With rev-vdW-DF2, we obtain for CH2C* decomposition to CH2* and C* over Si/Ti-terminated TiSi2(131) (C54 phase, a < b < c) (remark: not checked against measurements; the surface itself rearranges) an energy change of the surface reaction, each species adsorbed on its own of 0.45 eV.

Calculations on the reactant complex of the gas-phase ligand exchange Ir(CH2CHCH2)(CO)3 + AlH3 → IrH(CO)3 + AlH2(CH2CHCH2) (singlet) with ωB97M-V//ωB97X-D3(BJ) (remark: not checked against measurements) yield an enthalpy change from the free reactants at 298 K of -68.5 kJ mol⁻¹.

Calculations on Br trapped at a vacancy in Ir in Fm-3m (vacancies in equilibrium, under 1 bar each of HBr and H2, if no compound forms) with r²SCAN+rVV10 on rescaled r²SCAN geometries (remark: not checked against measurements) yield a log10 of the bromine solubility (atoms per host atom) at 100 °C of -74.6, a log10 of the bromine solubility (atoms per host atom) at 400 °C of -43.0 and a log10 of the bromine solubility (atoms per host atom) at 800 °C of -28.3.

With PBEsol, we obtain for randomly located silicon vacancy defects (V_Si) in trichromium silicide (Cr3Si) in #223 (6.2 per 100 lattice sites, or 25% of the Si sites) a crystal density of 6.85 g/cm3 and a volume change relative to the perfect crystal with the same number of lattice sites (uncertainty at least 0.5 percentage points) of -3.1 %.